DFT results

formula & symmetry & case & functional & remark & result \\
\hline
ordered ZrIn$_{0.5}$Al$_{0.5}$ & P4/mmm & -0.5% (100) biaxial strain & PET-MAD-S 1.6 (machine-learned potential) & - & lowest optical phonon at the zone centre (negative if imaginary) 101.8 cm⁻¹ \\
Ti$_{2}$HgI$_{2}$Br$_{2}$ & C2/m & - & DFT-LDA & - & computed smallest direct gap 0.227 eV \\
L10 AuCu & P4/mmm & -0.8% uniaxial strain along [001] & N12 & - & lowest optical phonon at the zone centre (negative if imaginary) 161.6 cm⁻¹ \\
Hf6VMoSi4 & C2/m & - & DFT (PBEsol) & - & volume 16.9 Å³/atom \\
LiBaAlSb$_{2}$ & I$\bar{4}$m2 & - & PET-OMat-S (machine-learned potential) & - & lowest optical phonon at the zone centre (negative if imaginary) 61.42 cm⁻¹ \\
CaMg$_{2}$H$_{6}$ & P4/mmm & - & DFT (PBEsol) & - & lowest optical phonon at the zone centre (negative if imaginary) 158.5 cm⁻¹; mean electronic relative permittivity 4.034; long-wavelength refractive index (mean over directions) 2.009; birefringence (extraordinary less ordinary index) -0.146 \\
Zr$_{3}$CuAu$_{5}$Al$_{3}$ & Imm2 & - & r2SCAN meta-GGA & - & energy of formation -0.55 eV/atom \\
NiPt$_{5}$Fe$_{2}$ & I4/mmm & - & PET-OMat-S (machine-learned potential) & - & transverse speed of sound in a polycrystal 2.366 km/s; elastic Debye temperature 322.1 K \\
BaGa & R$\bar{3}$m & - & BEEF-vdW & without LO-TO splitting & top optical phonon 188 cm-1 \\
Ti$_{2}$MoAlN$_{2}$ & Imm2 & at 12 gigapascals & DFT (PBEsol) & - & volume 11.2 Å³/atom \\
Y$_{2}$PdGa & Amm2 & - & HSE06 hybrid DFT & - & computed band gap 0.00 eV \\
LaRhP & P$\bar{6}$m2 & - & DFT (PBEsol) & - & elastic constant C13 81.68 GPa; elastic constant C33 153.8 GPa; elastic constant C44 35.86 GPa; Drude plasma energy (mean over directions) 4.369 eV; Drude plasma energy (in the basal plane) 5.150 eV; Drude plasma energy (along c) 2.054 eV \\